Simulation summary

Mg14ZnGa in Amm2; DFT (r2SCAN); absorption cross section per particle volume (C_abs/V) for a small sphere immersed in water, 400 to 700 nm: 4.6 μm²/μm³; absorption cross section per particle volume (C_abs/V) for a small sphere immersed in water, 700 to 1350 nm: 1.2 μm²/μm³
AgSbSBr2 in Cmcm; r2SCAN+rVV10; c-axis hole effective mass: 0.70 m_0; m*h,b: 0.72 m_0; mh* (∥ a): 3.1 m_0
PmCrWO6 in P-31c; hybrid DFT (HSE06) (remark: 4f levels left out); calculated lowest direct bandgap: 3.76 eV; calculated band gap including spin-orbit coupling: 3.53 eV
Tl4O3 in P21/m; r2SCAN+rVV10; electron effective mass: 0.28 m_0
FeNi2Rh in I4/mmm; DFT (r2SCAN); EFG tensor eigenvalue Vzz for Rh: -2.68 ×10²¹ V/m²; ηQ(Rh): 0.00
CaMn(SO4)2 in C2/m; r2SCAN+U shifted to the HSE06 gap; refractive index for 589 nm light polarised parallel to the b-axis: 1.63; 589 nm refractive index along an indicatrix axis inclined at 7° to a: 1.63; refractive index approximately perpendicular to (001) at a wavelength of 589 nm: 1.65
Ni5Cu2Sb in I4/mmm; DFT (r2SCAN); R(450 nm): 53 %; R(550 nm): 61 %; R(633 nm): 65 %; R(650 nm): 66 %
Ba2TeSe in R-3m; r2SCAN+rVV10; VB1–VB2 splitting: 0.00 eV
C9H9NO3 in P-1; r2SCAN+rVV10; dNN(C–H): 1.08 Å; dNN(O–N): 1.24 Å; dNN(C–O): 1.34 Å; nearest-neighbour C–C distance: 1.35 Å
Np2O2Cl5 in C2/m; r2SCAN+U; DOS(EF): 0.10 per eV per atom
MnNiZn2 in I4/mmm; DFT (r2SCAN); magnetic moment per atom: 1.00 μ_B/atom
Mg13Ir3 in R-3c; DFT (r2SCAN); DOS(EF): 0.52 per eV per atom
Ba2RhCu in R3m; r2SCAN+rVV10; mean imaginary part of the interband dielectric function from 800 to 2500 nm: 24
TlPaTiO5 in C2/c; DFT (r2SCAN); hole effective mass at 15 degrees from the direction perpendicular to the bc plane: 1.4 m_0; m*h,b: 2.0 m_0; hole effective mass at 15° from the c axis: 13 m_0
Eu3Ta2N6 in I4/mmm; hybrid DFT (HSE06); calculated band-gap energy: 0.00 eV
Na4Sc3CrTe8 in R-3m; r2SCAN+rVV10; maximum spin moment within an atomic sphere: 3.24 μB
BaScAu2Sb2 in P-3m1; r2SCAN+rVV10; maximum ρλ over the transport axes: 148 ×10⁻¹⁶ Ω m²
IrPtGe2 in Pmc21; DFT (r2SCAN); dNN(Ir–Ge): 2.47 Å; dNN(Pt–Ge): 2.47 Å
BiNiO4 in I41md; r2SCAN+U; hole eff. mass (ab plane): 2.1 m_0; c-axis hole effective mass: 1.6 m_0
Na2SmSbS4 in P2/m; DFT (r2SCAN); hole effective mass mh* at 8° from [100]: 0.24 m_0; mh* (8° from c*): 1.3 m_0; m*h,b: 1.6 m_0
fluorite-type AuIn2; DFT (r2SCAN); Au 5d partial density of states at the Fermi level per eV per Au atom: 0.076; In 5s partial density of states at the Fermi level per eV per In atom: 0.12; In 5p partial density of states at the Fermi level per eV per In atom: 0.29
Y3Cr8Al28 in C2/m; DFT (r2SCAN); Y 4d partial density of states at the Fermi level per eV per Y atom: 0.48; Cr 3d partial density of states at the Fermi level per eV per Cr atom: 0.66; Al 3p partial density of states at the Fermi level per eV per Al atom: 0.17
NiCoS4 in P2/m; r2SCAN+rVV10; absorption cross section per particle volume (C_abs/V) for a small sphere immersed in water, 400 to 700 nm: 16 μm²/μm³; absorption cross section per particle volume (C_abs/V) for a small sphere immersed in water, 700 to 1350 nm: 4.9 μm²/μm³
ZnInF5 in C2/c; DFT (r2SCAN); hull distance: 33 meV/atom; E_coh per atom: 3.86 eV/atom; ρ_calc: 4.84 g cm⁻³